Simulation summary

Formula	Space group	Case	Functional	Result
orthorhombic TiVO4	Pmn2_1	-	PBE	formation energy -2.66 eV/atom
Ba2TiNbO6	P4/mmm	-	SevenNet-0 (machine-learned potential)	volume per atom 13.8 Å³/atom
monoclinic BaHfGe2Cl	Cc	uniaxially strained by -2.4% along [100]	PBE	volume per atom 27.2 Å³/atom
rhombohedral Co3PtSi4	R3	uniaxially strained by -1% along [0001]	PBE	unit-cell parameter a 6.434 Å; lattice parameter c 7.879 Å; calculated density 8.539 g cm⁻³; mean nearest-neighbor separation 2.356 Å; shortest Pt nearest-neighbour distance 2.439 Å; longest Pt bond length in the first coordination shell 2.809 Å